DFT results

| crystal | space group | system | functional | remark | isotropic ¹³⁷Ba hyperfine coupling a [MHz] | anisotropic ¹³⁷Ba hyperfine parameter b (A∥ = a + 2b) [MHz] |
|---|---|---|---|---|---|---|
| monoclinic HfO2 | P21/c | Ba on Hf's site next to Ti on Hf's site, charge -3, spin 1/2, about C1 symmetry, nucleus: Ba with 8 O at 2.39 to 3.37 Å, part of the defect, 3.64 Å from the atom with the most spin | r2SCAN on HSE06 geometries | the isotropic part lacks core polarization | -2.82 | -0.56 |